First-principles data

Q: What does LAK on r²SCAN geometries give for an O atom (of a hydroxyl; neighbours Ga at 1.86 Å (which has 4 O); H at 0.974 Å; 0.97 Å from the defect) at interstitial H (charge -1; as a hydroxyl; nearest metals Ga at 2.2 Å, Ga at 2.3 Å, Ga at 2.6 Å, Zn at 2.7 Å and Ga at 2.8 Å) in amorphous InGaZnO$_{4}$ cooled from the melt at 270 K/ps (remark: such values missed their lab check; a learned potential made the glass; metals trap two of the electrons, and in HSE06 such forms are almost never as stable as charge +1; includes a lasting rearrangement of the glass; the sign means little, as η is near 1)?
A: The ¹⁷O C_Q is -6.40 MHz and the quadrupolar asymmetry parameter η$_{Q}$ is 0.83.